Calculated properties

bare Cu(111) vs. hydroxylated m-ZrO2(-111), σ(μ-OH) = 4.5 nm⁻², initial uptake of HfCl4 after the inhibitor butylphosphonic acid (100 Pa; a layer with a one-molecule gap in each cell wherever it stays), precursor supplied at 10 Pa; transition-state theory on r²SCAN+rVV10 (no better than guessing on published processes) (remark: this method missed its lab check on sticking probabilities; first steps on ideal surfaces, not a film's selectivity; this approach missed its lab check on selectivity; uptake on Cu(111) is rough; uptake on ZrO2 is rough); log10 of the uptake rate on Cu(111) over that on ZrO2 (150 °C) -4.2; log10 of the uptake rate on Cu(111) over that on ZrO2 (250 °C) -3.5; log10 of the uptake rate on Cu(111) over that on ZrO2 (350 °C) -2.9